{"formula": "α-cristobalite SiO2(101) slab with a surface concentration of 4.9 F atoms per nm²", "case": "ligand transfer F* + SOCl2 → Cl* + SOFCl, which hands Cl to a top Si atom (originally bonded to 3 O and 1 F), 1.63 nm² slab cell", "xc": "r2SCAN+rVV10", "length of the Cl–Si bond formed in the reaction, in the product geometry [angstrom]": 2.01}
{"formula": "the gas-phase dissociative ionization e⁻ + OsS3 → OsS2 + S⁺ + 2 e⁻", "xc": "B2GP-PLYP-D3(BJ)//ωB97X-D3(BJ)", "remark": "not checked against measurements", "reaction threshold energy from thermochemistry at 0 K [eV]": 15.56}
{"formula": "bare AlN(10-10)", "case": "band of the Al-N stretch of N bonded to Al and two C (mixed with the motion of the slab's own bonds; one mode per cell) at the reacting site after the step SiMe3(NMe2) → SiMe3* + NMe2*, 0.9 nm² per periodic cell", "xc": "DFT-PBEsol", "remark": "the product may have lower forms", "bond length averaged over the stretching bonds [angstrom]": 1.835}
{"formula": "gas-phase reaction MgCp(NHtBu) → MgCp + NHtBu", "xc": "a collision-limit estimate on ωB97M-V//PBE0-D3(BJ)", "remark": "not checked against measurements", "log10 of an upper bound on the high-pressure rate constant in s⁻¹ at 200 °C": -18.0, "log10 of an upper bound on the high-pressure rate constant in s⁻¹ at 300 °C": -11.5, "log10 of an upper bound on the high-pressure rate constant in s⁻¹ at 400 °C": -7.0}
{"formula": "formation of [MoO3Cl]⁻ from [MoO3(OH)]⁻, Cl⁻ and H⁺ in aqueous solution with release of H2O", "xc": "ωB97M-V/SMD//B3LYP-D4 with 12 explicit outer waters plus a DLPNO-CCSD(T) correction found without them", "remark": "not checked against measurements, and ωB97M-V/SMD's mean absolute error on binding constants is 1.8 log units", "log K at 25 °C": -0.7}
{"formula": "third intermediate in the aqueous cleavage of the Si-O bond of Si(OSiH3)F2-OSiH3 (a cluster model of SiO2) by water (helped by H3PO4)", "case": "3 further explicit waters, etchant at 1 mol/L, associative path; at this point: adduct", "xc": "B3LYP-D4/C-PCM", "internuclear distance of the scissile Si–O bond to the leaving group [angstrom]": 1.856}
{"formula": "amorphous In-Ga-Zn oxide (In:Ga:Zn = 1:4:1)", "case": "O atom (neighbours Ga at 1.85 Å (which has 5 O), Ga at 2.03 Å (4 O), Zn at 2.04 Å (5 O), In at 2.15 Å (6 O); 2.8 Å from the defect) at an O vacancy (charge +1; the missing O was bonded to 2 Ga; nearest metals Ga at 1.9 Å, Ga at 2.4 Å, Zn at 2.7 Å, Ga at 2.9 Å and Zn at 3.0 Å)", "xc": "LAK on r2SCAN geometries", "remark": "not checked against measurements; a learned potential made the glass; this form is never the stable one in HSE06", "¹⁷O isotropic hyperfine coupling constant [MHz]": -78.6, "principal ¹⁷O hyperfine coupling constant of smallest magnitude [MHz]": -69.4, "principal value of A(¹⁷O) with the second-largest magnitude [MHz]": -69.5, "largest-magnitude principal value of the ¹⁷O hyperfine tensor [MHz]": -97.0}
{"formula": "gas-phase DEA reaction TiFCl3 + e⁻ → TiCl3⁻ + F", "xc": "ωB97M-V//ωB97X-D3(BJ)", "remark": "not checked against measurements; unsure, as CCSD(T) disagrees", "reaction threshold energy from thermochemistry at 0 K [eV]": 3.08}